Calculated properties

Task: estimate the ωB97M-V/SMD//B3LYP-D4 result for H3O⁺-mediated Si–N bond hydrolysis in Si(OH)3–NHSi(CH3)3 (SiCN cluster model) in aqueous solution (3 extra explicit H2O, [etchant] = 1 M, associative pathway) (remark: this method missed its lab check).
Answer: reactant complex (RC) electronic energy relative to infinitely separated reactants -73.7 kJ/mol, relative electronic energy of the adduct intermediate (separated reactants set to zero) -73.0 kJ/mol, TS2 electronic energy referenced to the free reactants (Si-N bond-breaking step involving 2 H transfers) -33.8 kJ/mol and electronic energy of the post-reaction complex with respect to the separated reactants -130.4 kJ/mol

Task: estimate the ωB97M-V/SMD//B3LYP-D4 result for the Si–Ge bond-breaking reaction in the etching of SiGe by aqueous OH⁻ with N(CH3)4⁺, modeled by the SiH2(GeH3)-GeH3 cluster (1 M pre-complexed etchant, +3 explicit H2O, associative route) (remark: this method missed its lab check).
Answer: reactant complex (RC) electronic energy relative to infinitely separated reactants -28.5 kJ/mol, ΔE_elec of the first intermediate (adduct) vs. separated reactants -46.6 kJ/mol, electronic energy of the second intermediate (bond cleaved, new group on the central atom) relative to the separated reactants -53.9 kJ/mol, electronic energy of TS3 (H transfer) relative to the separated reactants -30.9 kJ/mol and electronic energy of the post-reaction complex with respect to the separated reactants -111.7 kJ/mol

Task: estimate the ωB97M-V/SMD//B3LYP-D4 result for the aqueous cleavage of the Si-N bond of Si(NHSiH3)(NH2)2-NHSiH3 (a cluster model of silicon nitride) by acid hydrolysis with H3O⁺ (3 further explicit waters, etchant at 1 mol/L, associative path) (remark: this method missed its lab check).
Answer: reactant complex (RC) electronic energy relative to infinitely separated reactants -86.0 kJ/mol, ΔE‡_el (separated reactants → TS1, Si-O bond formation) -78.7 kJ/mol, ΔE_elec of the first intermediate (adduct) vs. separated reactants -89.3 kJ/mol, ΔE_elec of transition state TS2 (3-fold H transfer) vs. separated reactants -71.7 kJ/mol, electronic energy of the second intermediate (adduct) relative to the isolated reactants -144.8 kJ/mol and electronic energy change from the separate reactants to transition state 3 (3 hydrogen transfers) -77.8 kJ/mol

Q: What does ωB97M-V/SMD//B3LYP-D4 give for the aqueous cleavage of the Si-O bond of Si(OSiH3)2(SiH3)-OSiH3 (a cluster model of silicon's native oxide) by acid hydrolysis with H3O⁺ (3 further explicit waters, etchant at 1 mol/L, associative path) (remark: this method missed its lab check; probably too high, as the hydronium must stay beside the bond)?
A: The reactant complex (RC) electronic energy relative to infinitely separated reactants is -28.6 kJ/mol, the electronic energy of TS1 (Si–O bond formation and H transfer) relative to the separated reactants is 24.9 kJ/mol, the relative electronic energy of the adduct intermediate (separated reactants set to zero) is 25.2 kJ/mol, the relative electronic energy of transition state 2 (Si-O scission and H transfer, separated reactants as zero) is 30.0 kJ/mol and the electronic energy of the post-reaction complex with respect to the separated reactants is -18.8 kJ/mol.

Q: What does ωB97M-V/SMD//B3LYP-D4 give for the aqueous-phase hydrolysis of the Ge-O linkage by water in the Ge(OH)3-OGeH3 cluster representing GeO2 (pure water, 3 explicit water molecules added, via the associative pathway) (remark: this method missed its lab check)?
A: The reactant complex (RC) electronic energy relative to infinitely separated reactants is -46.4 kJ/mol, the ΔE‡_el (separated reactants → TS1, Ge-O bond formation) is -27.2 kJ/mol, the ΔE_elec of the first intermediate (adduct) vs. separated reactants is -28.2 kJ/mol, the ΔE_elec of transition state TS2 (2-fold H transfer) vs. separated reactants is 6.2 kJ/mol, the electronic energy of the second intermediate (adduct) relative to the isolated reactants is 0.0 kJ/mol and the electronic energy of TS3 (H transfer) relative to the separated reactants is 3.2 kJ/mol.

Task: estimate the ωB97M-V/SMD//B3LYP-D4 result for Si-N bond breaking in silicon nitride (modeled by the cluster Si(NH2)2F-NHSiH3) by H2O with assistance from 1,2-ethanediamine in aqueous solution (3 extra explicit H2O, [etchant] = 1 M, associative pathway) (remark: this method missed its lab check).
Answer: reactant complex (RC) electronic energy relative to infinitely separated reactants -36.1 kJ/mol, ΔE‡_el (separated reactants → TS1, Si-O bond formation) -16.9 kJ/mol, ΔE_elec of the first intermediate (adduct) vs. separated reactants -40.6 kJ/mol, electronic energy of the second transition state (hydrogen transfer) with respect to the isolated reactants -40.7 kJ/mol, electronic energy of the second intermediate (adduct) relative to the isolated reactants -57.4 kJ/mol and electronic energy of TS3 (H transfer) relative to the separated reactants -43.5 kJ/mol

Q: What does ωB97M-V/SMD//B3LYP-D4 give for the aqueous cleavage of the Ti-O bond of Ti(OH)2F-OTi(OH)3 (a cluster model of TiO2) by H2O2 (keeping its O-O bond) (3 further explicit waters, etchant at 1 mol/L, a path on which the metal first binds the new group) (remark: this method missed its lab check; includes the metal's uptake of water; the metal may hold too few waters; forms with a further bridge, which can be much lower, were left out)?
A: The reactant complex (RC) electronic energy relative to infinitely separated reactants is -65.2 kJ/mol, the ΔE‡_el (separated reactants → TS1, Ti-O bond formation) is -51.1 kJ/mol, the electronic energy ΔE of intermediate 1 (bond unbroken, new ligand other than H₂O on the metal centre) with respect to the free reactants is -71.4 kJ/mol, the electronic energy of the second transition state (hydrogen transfer) with respect to the isolated reactants is -53.3 kJ/mol, the IM2 electronic energy vs. isolated reactants (non-water ligand added to metal, target bond unbroken) is -73.4 kJ/mol and the electronic energy of the third transition state relative to the separated reactants (Ti-O forms and 2 H transfers) is -80.8 kJ/mol.

Task: estimate the ωB97M-V/SMD//B3LYP-D4 result for Si-H scission by H2O (aq., Si(GeH3)2F-H cluster for SiGe) (pure water, 3 explicit water molecules added, via the associative pathway) (remark: this method missed its lab check).
Answer: reactant complex (RC) electronic energy relative to infinitely separated reactants -28.6 kJ/mol, TS1 electronic energy relative to infinitely separated reactants (Si-O bond forming, 2 H transfers) 19.8 kJ/mol, relative electronic energy of the adduct intermediate (separated reactants set to zero) 17.8 kJ/mol, electronic energy of the second transition state (Si–H bond breaking with hydrogen transfer) with respect to the isolated reactants 42.6 kJ/mol and electronic energy of the post-reaction complex with respect to the separated reactants -81.9 kJ/mol

Task: estimate the ωB97M-V/SMD//B3LYP-D4 result for the aqueous oxidation of the Ge-Si bond of Ge(SiH3)(OH)2-SiH3 (a cluster model of SiGe) by peracetic acid with HF (microsolvated by 3 additional waters, 1 M etchant with its components preassociated, oxidation via a stepwise route) (remark: this method missed its lab check).
Answer: reactant complex (RC) electronic energy relative to infinitely separated reactants -42.9 kJ/mol, ΔE‡_el (separated reactants → TS1, Si-O bond formation) 19.1 kJ/mol, electronic energy of the intermediate relative to the separated reactants (with the bond whole) 3.0 kJ/mol, electronic energy of the second transition state relative to the separated reactants (Ge-O forms, Ge-Si breaks, O-O breaks and H transfer) 12.2 kJ/mol and electronic energy of the post-reaction complex with respect to the separated reactants -507.9 kJ/mol

Q: What does ωB97M-V/SMD//B3LYP-D4 give for the aqueous oxidation of the Si-Si bond of SiH-Si across the dimer of a nine-atom cage cut from Si(100) and capped with H (a cluster model of silicon) by H2O2 (with 3 extra water molecules treated explicitly, 1 mol L⁻¹ etchant, oxidation via a multistep mechanism) (remark: this method missed its lab check)?
A: The reactant complex (RC) electronic energy relative to infinitely separated reactants is -24.4 kJ/mol, the TS1 electronic energy relative to infinitely separated reactants (Si-O bond forming, 2 H transfers) is 58.9 kJ/mol, the electronic energy of the intermediate relative to the separated reactants (with the bond whole) is 57.2 kJ/mol, the electronic energy of the second transition state relative to the separated reactants (Si-O forms, Si-Si breaks and O-O breaks) is 72.6 kJ/mol and the electronic energy of the post-reaction complex with respect to the separated reactants is -506.7 kJ/mol.

Task: estimate the ωB97M-V/SMD//B3LYP-D4 result for the aqueous cleavage of the Si-H bond of SiH(SiH3)2-H (a cluster model of silicon) by H3PO4 (3 further explicit waters, etchant at 1 mol/L, direct path with no adduct) (remark: this method missed its lab check).
Answer: reactant complex (RC) electronic energy relative to infinitely separated reactants -27.8 kJ/mol, electronic energy of the transition state relative to the separated reactants (Si-O forms, Si-H breaks and 2 H transfers) 65.3 kJ/mol and electronic energy of the post-reaction complex with respect to the separated reactants -57.1 kJ/mol

Q: What does ωB97M-V/SMD//B3LYP-D4 give for the aqueous-phase oxidation of GaCl2(H2O)-PH2 (a model cluster for GaP) with Br2 at the Ga-P bond (with 3 extra water molecules treated explicitly, 1 mol L⁻¹ etchant, oxidation via a multistep mechanism) (remark: this method missed its lab check; includes the metal's uptake of water; the metal may hold too few waters)?
A: The reactant complex (RC) electronic energy relative to infinitely separated reactants is -54.9 kJ/mol, the electronic energy of the first transition state relative to the separated reactants (P-Br forms and Br-Br breaks) is -22.9 kJ/mol, the electronic energy of the intermediate relative to the separated reactants (with the bond whole and no new group other than water on the metal after the oxidant has split) is -221.0 kJ/mol, the electronic energy ΔE of the second TS (rupture of the Ga–P bond) measured from the separated reactants is -221.4 kJ/mol and the electronic energy of the post-reaction complex with respect to the separated reactants is -303.2 kJ/mol.

Task: estimate the ωB97M-V/SMD//B3LYP-D4 result for the cleavage of the In–O bond by H3PO4 in water for the In(OH)2(H2O)-OIn(OH)2(H2O) cluster model of In2O3 (3 extra explicit H2O, [etchant] = 1 M, incoming ligand coordinates to the metal first) (remark: this method missed its lab check; includes the metal's uptake of water; the metal may hold too few waters; forms with a further bridge, which can be much lower, were left out).
Answer: reactant complex (RC) electronic energy relative to infinitely separated reactants -168.7 kJ/mol, ΔE‡_el (separated reactants → TS1, In-O bond formation) -153.3 kJ/mol, electronic energy ΔE of intermediate 1 (bond unbroken, new ligand other than H₂O on the metal centre) with respect to the free reactants -163.5 kJ/mol, electronic energy of the second transition state (hydrogen transfer) with respect to the isolated reactants -167.5 kJ/mol, IM2 electronic energy vs. isolated reactants (non-water ligand added to metal, target bond unbroken) -190.8 kJ/mol and electronic energy of the third transition state (formation of the In–O bond) with respect to the isolated reactants -175.7 kJ/mol

Task: estimate the ωB97M-V/SMD//B3LYP-D4 result for the aqueous cleavage of the Ti-N bond of Ti(OOH)(OH)2-NHTi(OH)3 (a cluster model of titanium nitride in peroxide) by H2O2 (keeping its O-O bond) (3 extra explicit H2O, [etchant] = 1 M, incoming ligand coordinates to the metal first) (remark: this method missed its lab check; includes the metal's uptake of water; the metal may hold too few waters; forms with a further bridge, which can be much lower, were left out).
Answer: reactant complex (RC) electronic energy relative to infinitely separated reactants -56.7 kJ/mol, ΔE‡_el (separated reactants → TS1, Ti-O bond formation) -45.6 kJ/mol, ΔE_elec (separated reactants → INT, bond intact, new metal-bound group other than H2O) -68.2 kJ/mol, electronic energy ΔE of the second TS (rupture of the Ti–N bond) measured from the separated reactants -5.9 kJ/mol and electronic energy of the post-reaction complex with respect to the separated reactants -142.8 kJ/mol

Q: What does ωB97M-V/SMD//B3LYP-D4 give for the aqueous cleavage of the Si-N bond of Si(OH)3-NH2 (a cluster model of silicon nitride) by water (helped by NH4⁺) (3 further explicit waters, etchant at 1 mol/L, associative path) (remark: this method missed its lab check)?
A: The reactant complex (RC) electronic energy relative to infinitely separated reactants is -51.0 kJ/mol, the electronic energy of TS1 (Si–O bond formation and H transfer) relative to the separated reactants is -26.2 kJ/mol, the ΔE_elec of the first intermediate (adduct) vs. separated reactants is -44.7 kJ/mol, the ΔE_elec of transition state TS2 (2-fold H transfer) vs. separated reactants is -32.2 kJ/mol, the electronic energy of the second intermediate (adduct) relative to the isolated reactants is -85.9 kJ/mol and the electronic energy of the silicon–nitrogen bond cleavage transition state (TS3) referenced to the infinitely separated reactants is -62.4 kJ/mol.

Task: estimate the ωB97M-V/SMD//B3LYP-D4 result for Si–C bond cleavage in the SiC or SiCO cluster model Si(OH)3-CH2SiH3 by OH⁻ in aqueous solution (3 extra explicit H2O, [etchant] = 1 M, associative pathway) (remark: this method missed its lab check).
Answer: reactant complex (RC) electronic energy relative to infinitely separated reactants -81.4 kJ/mol, ΔE‡_el (separated reactants → TS1, Si-O bond formation) -32.4 kJ/mol, relative electronic energy of the adduct intermediate (separated reactants set to zero) -57.4 kJ/mol, relative electronic energy of transition state 2 (Si-C scission and H transfer, separated reactants as zero) 19.4 kJ/mol and electronic energy of the post-reaction complex with respect to the separated reactants -157.7 kJ/mol